interstitial Ga near the a-SiO2/a-InGaZnO4 interface (model 2), 0.9 Å into amorphous InGaZnO4 from interface 2, bonded to 5 O at charge +3 and to 3 O + 1 Si at charge +1 by DFT-HSE06 (remark: one site in one model; shallow levels aren't counted) => lowest-formation-energy charge state across the whole amorphous InGaZnO4 band gap 3 e
germanium on the gallium site with added hydrogen near the interface of a-HfO2 on a-InGaZnO4, 2.9 angstroms inside the InGaZnO4 (amorphous) from interface 1 by DFT-HSE06 (remark: one site in one model; shallow levels aren't counted) => lowest-formation-energy charge state across the whole amorphous InGaZnO4 band gap 2 e
Ga_Al near the a-Al2O3/a-InGaZnO4 interface, a-Al2O3 side, 0.4 Å from interface 2, site with 4 O nearest neighbors by DFT-HSE06 (remark: one site in one model; shallow levels aren't counted) => lowest-formation-energy charge state across the whole amorphous InGaZnO4 band gap 0.00 e